First-principles data

DFT (r2SCAN) run on AlIn2P3 (C2221), neutral vacancy on the phosphorus sublattice (next to 2 Al and 2 In), pure-element reservoirs, 24-atom supercell finished: E_f = 3.51 eV
PET-OMat-S (machine-learned potential) run on PbSn4Te5 (C2/m), neutral interstitial lead, pure-element reservoirs, 30-atom supercell finished: E_f = 1.51 eV
PET-OMAD-S (machine-learned potential) run on Ge5Se3Sn3Te5 (Pm), neutral antisite selenium on the tin sublattice (site 2 of 3), pure-element reservoirs, 32-atom supercell finished: E_f = 0.83 eV
PET-OMat-S (machine-learned potential) run on FeIr2NiTa2Zn2 (P-4m2), neutral antisite zinc on the tantalum sublattice, pure-element reservoirs, 32-atom supercell finished: E_f = 0.94 eV
rev-vdW-DF2 run on MoTe8TiW2 (P3m1), neutral vacancy on the tellurium sublattice (site 2 of 8), pure-element reservoirs, 36-atom supercell (remark: doubtful: it includes the strain energy of another functional's geometry) finished: E_f = 2.31 eV
r2SCAN+D3(BJ) run on AlZn7 (Fm-3m), neutral vacancy on the zinc sublattice (next to 12 Zn), 32-atom simulation cell, Al-rich chemical potentials (remark: doubtful) finished: E_f = 0.43 eV
BLYP run on Ag2KP2Rb3 (Pm), neutral vacancy on the potassium sublattice, pure-element reservoirs, 32-atom supercell (remark: doubtful: it includes the strain energy of another functional's geometry) finished: E_f = 0.90 eV
DFT (PBEsol) run on BaCdO7P2 (P-1), neutral antisite phosphorus on the cadmium sublattice, pure-element reservoirs, 44-atom supercell finished: E_f = 2.87 eV
DFT (r2SCAN) run on Cd2S3Se3Zn4 (Pmm2), neutral vacancy on the selenium sublattice (site 2 of 3), pure-element reservoirs, 24-atom supercell finished: E_f = 3.76 eV
DFT (PBEsol) run on C3MoNbTa4 (P3m1), neutral vacancy on the molybdenum sublattice, pure-element reservoirs, 36-atom supercell finished: E_f = 4.13 eV
hybrid DFT (HSE06) run on Ag2Al3Ni (P-6m2), neutral interstitial aluminum, pure-element reservoirs, 24-atom supercell (remark: doubtful: it includes the strain energy of another functional's geometry) finished: E_f = 1.69 eV
DFT (LDA) run on MgO3Sn2 (Pmmn), neutral vacancy on the tin sublattice, pure-element reservoirs, 24-atom supercell (remark: doubtful: it includes the strain energy of another functional's geometry) finished: E_f = 2.41 eV
PET-OMAD-S (machine-learned potential) run on AuSiY (P63/mmc), neutral antisite gold on the silicon sublattice, pure-element reservoirs, 24-atom supercell finished: E_f = 1.08 eV
PET-MAD-S 1.6 (machine-learned potential) run on L12 Ir3Sc (Pm-3m), neutral vacancy on the scandium sublattice, 32-atom simulation cell, Sc-rich chemical potentials finished: E_f = 5.51 eV
DFT (r2SCAN) run on I4Li2Sn (P-1), neutral vacancy on the iodine sublattice (5-fold site), pure-element reservoirs, 35-atom supercell (remark: doubtful: it includes the strain energy of another functional's geometry) finished: E_f = 2.20 eV
hybrid DFT (HSE06) run on CoPtNiSi3 (R3m), neutral Pt vacancy, 24-atom cell, from the pure elements (remark: doubtful: it includes the strain energy of another functional's geometry) finished: E_f = 2.14 eV
DFT (LDA) run on Y3Zn (P4/mmm), neutral interstitial oxygen, 32-atom simulation cell, Y-rich chemical potentials (remark: doubtful: it includes the strain energy of another functional's geometry) finished: E_f = -6.32 eV
DFT (PBEsol) run on As6Ga5In (P-4m2), neutral vacancy on the gallium sublattice (site 2 of 3), pure-element reservoirs, 24-atom supercell finished: E_f = 3.32 eV
hybrid DFT (HSE06) run on S3Se3Te2Zn8 (P3m1), neutral vacancy on the sulfur sublattice (site 2 of 3), pure-element reservoirs, 48-atom supercell (remark: doubtful: it includes the strain energy of another functional's geometry) finished: E_f = 3.96 eV
MACE-MPA-0 (machine-learned potential) run on Ga2HgS2Se2 (P1), neutral vacancy on the sulfur sublattice (site 2 of 2), pure-element reservoirs, 35-atom supercell finished: E_f = 1.78 eV
AM05 run on P2ScTi2Zr (I4mm), neutral interstitial titanium, pure-element reservoirs, 30-atom supercell (remark: doubtful: it includes the strain energy of another functional's geometry) finished: E_f = 4.77 eV
r2SCAN+SOC run on HfN2Zr3 (P-3m1), neutral vacancy on the nitrogen sublattice (next to 2 Hf and 4 Zr), pure-element reservoirs, 36-atom supercell (remark: doubtful: it includes the strain energy of another functional's geometry) finished: E_f = 4.13 eV
MACE-MPA-0 (machine-learned potential) run on CCr2La2Si2 (I4/mmm), neutral vacancy on the lanthanum sublattice, pure-element reservoirs, 35-atom supercell finished: E_f = 2.84 eV
r2SCAN-L run on Ag2Rb2Se2Te2Zr (C2), neutral vacancy on the rubidium sublattice, pure-element reservoirs, 36-atom supercell (remark: doubtful: it includes the strain energy of another functional's geometry) finished: E_f = 2.95 eV
r2SCAN+rVV10+SOC run on S9SeTa2W3 (R3m), neutral vacancy on the tungsten sublattice (site 3 of 3), pure-element reservoirs, 45-atom supercell (remark: doubtful: it includes the strain energy of another functional's geometry) finished: E_f = 5.53 eV
DFT (PBEsol) run on Ge5HfN8 (R-3m), neutral vacancy on the nitrogen sublattice (next to 4 Ge), pure-element reservoirs, 28-atom supercell finished: E_f = 2.54 eV
hybrid DFT (HSE06) run on P3RbZn4 (R-3m), neutral interstitial oxygen, pure-element reservoirs, 32-atom supercell (remark: doubtful: it includes the strain energy of another functional's geometry) finished: E_f = -1.68 eV
PET-OMat-S (machine-learned potential) run on C5GeSi6 (P-4m2), neutral vacancy on the carbon sublattice (site 2 of 3), pure-element reservoirs, 48-atom supercell (remark: doubtful: a label or description may not fit the structure that was computed) finished: E_f = 0.36 eV
DFT (PBEsol) run on C7Hf3Nb3Ti (Cm), neutral interstitial carbon, pure-element reservoirs, 42-atom supercell finished: E_f = 2.83 eV
SOGGA run on MgO7Zn6 (R3m), neutral vacancy on the oxygen sublattice (site 5 of 7), pure-element reservoirs, 42-atom supercell (remark: doubtful: it includes the strain energy of another functional's geometry) finished: E_f = 3.70 eV
DFT (PBEsol) run on Cd3Pb3S5Se (P1), neutral antisite sulfur on the lead sublattice (site 1 of 3), pure-element reservoirs, 24-atom supercell finished: E_f = 2.06 eV
DFT (PBEsol) run on AgCsMgSe2 (C2/m), neutral antisite silver on the magnesium sublattice, pure-element reservoirs, 30-atom supercell finished: E_f = 2.92 eV